SnZn2MgSe4 (space group I-42m, #121) / GGA-PBEsol (remark: doubtful: the cell is unstable against strain in DFT) / elastic constant C11 57.66 GPa / elastic constant C12 45.20 GPa / elastic constant C13 44.71 GPa / elastic constant C33 68.02 GPa / elastic constant C44 -29.39 GPa
(110)-oriented Ag2GeS2Se surface (space group Cmc21, #36), thickness t = 6.0 Å / DFT-LDA (remark: doubtful: it includes the strain energy of another functional's geometry) / surface energy σ 0.4 J m⁻²